Task: estimate the transition-state theory on optB88-vdW//r2SCAN+rVV10 result for HfCl4 adsorbed on a full inhibitor layer of butylphosphonic acid (bound by BuPO3H2 + OH* → PC4H10O3* + H2O; 3.4 per nm²), less one molecule per cell, on OH-terminated amorphous SiO2 (4.1 OH nm⁻²) (surface cell area 1.45 nm²) (remark: not checked against measurements; one patch of a glass that a learned potential made; the slab has a lower form; with estimated vibrations).
Answer: Arrhenius activation energy for molecular desorption (250 °C) 2.48 eV, log10 of the molecular desorption rate constant in s⁻¹ at 150 °C -11.6, log10 of the molecular desorption rate constant in s⁻¹ at 250 °C -5.9 and log10 of the molecular desorption rate constant in s⁻¹ at 350 °C -2.1

Q: What does transition-state theory on optB88-vdW//r2SCAN+rVV10 give for (benzene)(1,3-cyclohexadiene)ruthenium adsorbed on bare (0001) face of ruthenium (surface cell area 1.01 nm²) (remark: not checked against measurements; crowded by its periodic images; the adsorbed molecule has a nearly broken bond)?
A: The Arrhenius activation energy for molecular desorption (250 °C) is 3.31 eV, the log10 of the molecular desorption rate constant in s⁻¹ at 150 °C is -19.6, the log10 of the molecular desorption rate constant in s⁻¹ at 250 °C is -12.0, the log10 of the molecular desorption rate constant in s⁻¹ at 350 °C is -6.9 and the log10 of the molecular desorption rate constant in s⁻¹ at 450 °C is -3.3.

Q: What does transition-state theory on rev-vdW-DF2//r2SCAN+rVV10 give for bis(ethylbenzene)molybdenum adsorbed on OH-terminated amorphous TiO2 (4.1 OH nm⁻²) (surface cell area 1.46 nm²) (remark: not checked against measurements; an electron probably moves on adsorption; one patch of a glass that a learned potential made; the adsorbed molecule is an ion)?
A: The Arrhenius activation energy for molecular desorption (250 °C) is 1.28 eV, the log10 of the molecular desorption rate constant in s⁻¹ at 150 °C is 3.2, the log10 of the molecular desorption rate constant in s⁻¹ at 250 °C is 6.1, the log10 of the molecular desorption rate constant in s⁻¹ at 350 °C is 8.1 and the log10 of the molecular desorption rate constant in s⁻¹ at 450 °C is 9.5.

Q: What does transition-state theory on HSE06-D3(BJ)//r2SCAN+rVV10 give for 1,3-dimethylimidazol-2-ylidene adsorbed on OH-terminated amorphous HfO2 (6.7 OH nm⁻²) (surface cell area 1.19 nm²) (remark: not checked against measurements; one patch of a glass that a learned potential made)?
A: The Arrhenius activation energy for molecular desorption (250 °C) is 1.68 eV, the log10 of the molecular desorption rate constant in s⁻¹ at 150 °C is -2.2, the log10 of the molecular desorption rate constant in s⁻¹ at 250 °C is 1.6, the log10 of the molecular desorption rate constant in s⁻¹ at 350 °C is 4.2 and the log10 of the molecular desorption rate constant in s⁻¹ at 450 °C is 6.0.

Task: estimate the transition-state theory on rev-vdW-DF2//r2SCAN+rVV10 result for MoF6 adsorbed on 0.50 ML O/W(110) in the (2×1) phase (3-fold hollow sites) (surface cell area 1.13 nm²) (remark: not checked against measurements; includes a rearrangement of the surface).
Answer: Arrhenius activation energy for molecular desorption (250 °C) 1.13 eV, log10 of the molecular desorption rate constant in s⁻¹ at 150 °C 3.5, log10 of the molecular desorption rate constant in s⁻¹ at 250 °C 6.1, log10 of the molecular desorption rate constant in s⁻¹ at 350 °C 7.9 and log10 of the molecular desorption rate constant in s⁻¹ at 450 °C 9.1

Q: What does transition-state theory on ωB97M-V//r2SCAN+rVV10 give for MoO2Cl2 adsorbed on a full inhibitor layer of bis(dimethylamino)dimethylsilane (bound by SiMe2(NMe2)2 + 2 H* → SiC4H13N* + C2H7N; 2.0 per nm²), less one molecule per cell, on amorphous WO3 with 4.1 OH per nm² (a model of tungsten's native oxide) (1.46 nm² cell) (remark: not checked against measurements; one patch of a glass that a learned potential made; with estimated vibrations)?
A: The Arrhenius activation energy for molecular desorption (400 °C) is 1.17 eV, the log10 of the molecular desorption rate constant in s⁻¹ at 250 °C is 6.6, the log10 of the molecular desorption rate constant in s⁻¹ at 400 °C is 9.1 and the log10 of the molecular desorption rate constant in s⁻¹ at 550 °C is 10.7.

Q: What does transition-state theory on HSE06-D3(BJ)//r2SCAN+rVV10 give for MoO2Br2 adsorbed on a full inhibitor layer of aniline (bound by aniline + OH* → C6H6N* + H2O; 4.5 per nm²), less one molecule per cell, on OH-terminated amorphous Al2O3 (7.2 OH nm⁻²) (surface cell area 1.11 nm²) (remark: not checked against measurements; one patch of a glass that a learned potential made; the slab has a lower form; with estimated vibrations)?
A: The Arrhenius activation energy for molecular desorption (400 °C) is 0.91 eV, the log10 of the molecular desorption rate constant in s⁻¹ at 250 °C is 9.2, the log10 of the molecular desorption rate constant in s⁻¹ at 400 °C is 11.2 and the log10 of the molecular desorption rate constant in s⁻¹ at 550 °C is 12.4.

Q: What does transition-state theory on optB88-vdW//r2SCAN+rVV10 give for bis(ethylbenzene)molybdenum adsorbed on a full inhibitor layer of bis(dimethylamino)dimethylsilane (bound by SiMe2(NMe2)2 → SiC4H12N* + C2H6N*; 1.1 per nm²) on clean TiN(100) surface (surface cell area 1.78 nm²) (remark: not checked against measurements; a structure isn't fully relaxed; with estimated vibrations)?
A: The Arrhenius activation energy for molecular desorption (250 °C) is 0.90 eV, the log10 of the molecular desorption rate constant in s⁻¹ at 150 °C is 7.7, the log10 of the molecular desorption rate constant in s⁻¹ at 250 °C is 9.8 and the log10 of the molecular desorption rate constant in s⁻¹ at 350 °C is 11.2.